First-principles data

Crystal; Case; Method; Remark; N 1s CLS vs. N bonded to 2 C and W in the free W(NtBu)2(NMe2)2 molecule [eV]; Initial-state part of the N 1s shift (relative to N bonded to 2 C and W in gaseous W(NtBu)2(NMe2)2) [eV]; Final-state (screening) part of the N 1s shift (relative to N bonded to 2 C and W in gaseous W(NtBu)2(NMe2)2) [eV]
OH-terminated α-cristobalite SiO2(101) bearing 4.9 single Si–OH groups per square nanometer; "N atom (in a molecule with no bond to the surface; bonded to 2 C and W; accepting an H bond from O; one of 2 alike) of intact adsorbed W(NtBu)2(NMe2)2, coverage 0.61 per nm²"; r²SCAN ΔSCF on r²SCAN+rVV10 geometries; not checked against measurements; 0.56; 1.08; -0.52